DFT results

Crystal  Symmetry  Case  measured  Theory  Remark  Result
Hf7N(11-20)  P63/mmc, #194  -  -  r2SCAN  -  WF 3.19 eV
W24Mo3TcGeAs(001)  P4mm, #99  -  -  r2SCAN  -  surface energy per unit area 0.56 J/m²
ordered W0.5Mo0.5GaB(001)  Pmmn, #59  -  -  r2SCAN  -  surface energy per unit area 1.55 J/m²
cubic Laves phase LaOs2  -  -  -  r2SCAN+rVV10  -  net magnetization 0.00 Bohr magnetons per atom
BaTi3O7  P21/m, #11  -  -  r2SCAN  -  atomic volume 12.6 A^3/atom
LaPd6ThS8  Pm-3, #200  -  -  r2SCAN  -  net magnetization 0.00 Bohr magnetons per atom
GdZr6TaO16  I-4m2  -  -  r2SCAN  -  ΔHf -3.65 eV/atom
ScV2O4  P31, #144  -  -  r2SCAN  the magnetic order is undecided  net magnetization 0.14 Bohr magnetons per atom
ordered GaSb0.25As0.25P0.5  I-4, #82  -  -  r2SCAN+rVV10  -  incompressibility 76 GPa
Ce7In3O2  I4/mmm  (001) surface  -  PET-MAD, on structures that it relaxed and DFT didn't  on (001), with the saddle 1.46 eV below the gas  dissociative adsorption barrier of gas-phase N2 (MLIP, on MLIP-relaxed structures) 0.00 eV
Rh15Ir(BO3)16  R-3, #148  -  -  r2SCAN  or more  smallest principal effective mass of holes 50.00 mₑ; hole effective mass in the heaviest direction 50 mₑ
FePO4  P-1, #2  -  FePO4 (phase not stated): formation enthalpy -1297 kJ/mol  r2SCAN+U+rVV10  -  ΔHf -2.17 eV/atom